DFT results

hybrid DFT (HSE06) gives wurtzite GaN with 16.7% Sb on the cation sublattice (0 GPa, Ga40Sb8N48 quasirandom supercell, single configuration) (remark: not checked against measurements) an open-circuit LA velocity along c, vL^D of 7.04 km s⁻¹.

DFT (r2SCAN) predicts that wurtzite Al0.75Sc0.25N with 8.33% Y on the cation sublattice ((0001) layer biaxially strained by -1%, one Al32Sc12Y4N48 quasirandom cell, no configurational averaging) (remark: not checked against measurements) has an open-circuit LA velocity along c, vL^D of 8.84 km s⁻¹.

DFT-LDA predicts that wurtzite AlN with Zn on 8.33% of the cation sites and Zr on 8.33% of the cation sites ((0001) film at +3% biaxial strain, one quasi-random Al40Zn4Zr4N48 cell) (remark: not checked against measurements) has an open-circuit LA velocity along c, vL^D of 8.77 km s⁻¹.

hybrid DFT (HSE06) gives wurtzite BeO with 50% Mg on the cation sublattice (0 GPa, Be24Mg24O48 quasirandom supercell, single configuration) (remark: not checked against measurements) an open-circuit LA velocity along c, vL^D of 9.05 km s⁻¹.

r²SCAN+rVV10 gives wurtzite-structure AlN containing 4.17 at.% calcium and 4.17 at.% germanium relative to total cations (0 GPa, Al44Ca2Ge2N48 quasirandom supercell, single configuration) an open-circuit LA velocity along c, vL^D of 10.66 km s⁻¹.

DFT (r2SCAN) predicts that wurtzite Al0.75Sc0.25N with 16.7% Y on the cation sublattice ((0001) layer biaxially strained by +1%, one Al28Sc12Y8N48 quasirandom cell, no configurational averaging) (remark: not checked against measurements) has an open-circuit LA velocity along c, vL^D of 7.98 km s⁻¹.

hybrid DFT (HSE06) gives wurtzite BeO with 8.33% Mg on the cation sublattice (0 GPa, Be44Mg4O48 quasirandom supercell, single configuration) (remark: not checked against measurements) an open-circuit LA velocity along c, vL^D of 11.79 km s⁻¹.

DFT (PBEsol) predicts that wurtzite AlN with 33.3% In on the cation sublattice ((0001) layer biaxially strained by 0%, one Al32In16N48 quasirandom cell, no configurational averaging) (remark: not checked against measurements) has an open-circuit LA velocity along c, vL^D of 8.24 km s⁻¹.

hybrid DFT (HSE06) predicts that wurtzite ZnO:Ga with 4.17% cation-site substitution and 2.08% of cation sites vacant for charge compensation (0 GPa, Zn45Ga2O48 quasirandom supercell, single configuration) (remark: not checked against measurements) has an open-circuit LA velocity along c, vL^D of 6.29 km s⁻¹.

hybrid DFT (HSE06) predicts that wurtzite-structure AlN containing 16.7 at.% magnesium and 16.7 at.% zirconium relative to total cations (0 GPa, Al32Mg8Zr8N48 quasirandom supercell, single configuration) has an open-circuit LA velocity along c, vL^D of 8.68 km s⁻¹.

DFT (r2SCAN) gives wurtzite-structure ZnO containing 8.33 at.% sodium and 8.33 at.% aluminum relative to total cations (0 GPa, Zn40Na4Al4O48 quasirandom supercell, single configuration) (remark: not checked against measurements) an open-circuit LA velocity along c, vL^D of 6.28 km s⁻¹.

hybrid DFT (HSE06) gives wurtzite AlN with Ga on 16.7% of the cation sites and Lu on 16.7% of the cation sites (stress-free, one quasi-random Al32Ga8Lu8N48 cell) an open-circuit LA velocity along c, vL^D of 7.82 km s⁻¹.